Ta$_4$BiS$_7$ in C2/m, No. 12, short dopant–dopant distance by r2SCAN+D3(BJ) (remark: doubtful: the cells may differ in a second way, such as a distortion that only some of them made, so their differences needn't come from the stated change) => shortest Bi–Bi distance 4.508 Å
La$_6$Ag$_6$BiSb$_5$ in P$\bar{6}$2m, No. 189, short dopant–dopant distance by DFT-r2SCAN => shortest Bi–Bi distance 4.742 Å